Q: What does DFT-PBEsol give for the Tb-Ag-Ga compound TbAg2Ga [Fm-3m] ([001] axis strained uniaxially by -0.8%)?
A: The density is 9.649 g/cm³, the mean distance to the nearest neighbour is 2.918 Å, the shortest distance from Ga to its first shell of neighbours is 2.918 Å, the longest distance from Ga to its first shell of neighbours is 2.918 Å and the mean transverse strain is 0.363 %.

Task: estimate the DFT-PBEsol result for ordered PbGe0.75Sn0.25 [P3m1].
Answer: density 7.380 g/cm³, mean distance to the nearest neighbour 2.712 Å, lattice constant a 4.476 Å, lattice constant c 15.12 Å and mean distance from the Pb site to its 4 nearest neighbours 2.870 Å

Q: What does DFT-PBE give for SnSi7 [P-43m]?
A: The density is 2.960 g/cm³, the mean distance to the nearest neighbour is 2.413 Å, the lattice constant a is 5.613 Å and the mean distance from the Sn site to its 4 nearest neighbours is 2.548 Å.

Q: What does DFT-PBE give for Sc5Al3N8 [P2/m] (Pm order with 54% unlike pairs)?
A: The density is 4.109 g/cm³, the mean distance to the nearest neighbour is 2.134 Å, the lattice constant a is 5.395 Å, the lattice constant b is 3.091 Å, the lattice constant c is 10.26 Å and the β of the conventional cell is 99.53 °.

Task: estimate the DFT-PBEsol result for bcc elemental antimony.
Answer: density 7.821 g/cm³, mean distance to the nearest neighbour 3.226 Å, lattice constant a 3.725 Å and mean distance from the Sb site to its 12 nearest neighbours 3.393 Å
In the lab, Sb (grey, R-3m) shows a density of 6.68 g/cm³ (293 K).

Task: estimate the DFT-PBEsol result for the barium titanium manganese oxide Ba2TiMnO6 [Fm-3m] (remark: not the ground state).
Answer: density 6.496 g/cm³, mean distance to the nearest neighbour 2.109 Å, lattice constant a 7.852 Å and mean distance from the Ba site to its 12 nearest neighbours 2.776 Å

Q: What does DFT-r2SCAN give for Na2SrSiS4 [I-4]?
A: The density is 2.417 g/cm³ and the mean distance to the nearest neighbour is 2.417 Å.
In the lab, Na2SrSiS4 (trigonal, R3c) shows a density of 2.638 g/cm³ (calculated from X-ray cell).

Task: estimate the DFT-PBEsol result for ZnPtAgGa [F-43m].
Answer: density 12.04 g/cm³, mean distance to the nearest neighbour 2.697 Å, lattice constant a 6.228 Å and mean distance from the Zn site to its 8 nearest neighbours 2.697 Å

Task: estimate the DFT-PBE result for the zirconium vanadium silicide ZrVSi2 [Pmc21].
Answer: density 5.253 g/cm³, mean distance to the nearest neighbour 2.508 Å, lattice constant a 3.713 Å, lattice constant b 5.087 Å, lattice constant c 6.639 Å and mean distance from the V site to its 7 nearest neighbours 2.666 Å

Q: What does DFT-PBE give for boron nitride [F-43m] (under biaxial strain of +1% in the (001) plane)?
A: The density is 3.409 g/cm³, the mean distance to the nearest neighbour is 1.578 Å, the shortest distance from N to its first shell of neighbours is 1.578 Å, the longest distance from N to its first shell of neighbours is 1.578 Å and the strain normal to the (001) plane is -0.431 %.
Measurements on unstrained BN (cubic, zincblende, F-43m) find a density of 3.48 g/cm³ (theoretical density).

Q: What does DFT-PBEsol give for the hafnium molybdenum nitride HfMoN2 [P-6m2]?
A: The density is 11.73 g/cm³, the mean distance to the nearest neighbour is 2.189 Å, the lattice constant a is 2.928 Å, the lattice constant c is 5.766 Å and the mean distance from the Hf site to its 6 nearest neighbours is 2.291 Å.

Task: estimate the DFT-PBEsol result for the Cu-Au-Al compound Cu2AuAl [F-43m].
Answer: density 10.74 g/cm³, mean distance to the nearest neighbour 2.602 Å, lattice constant a 6.010 Å and mean distance from the Al site to its 8 nearest neighbours 2.602 Å